compound & case & functional & zero-point energy [eV] \\
\hline
gaseous Te(NHMe)(NEtMe)⁻ & doublet, anion of: (ethylmethylamido)(methylamido)tellurium & ωB97X-D3(BJ) & 4.395 \\
gaseous Ti(SiMe3)(OMe)3⁺ & doublet, rearranged, cation of: trimethoxo(trimethylsilyl)titanium & ωB97X-D3(BJ) & 6.532 \\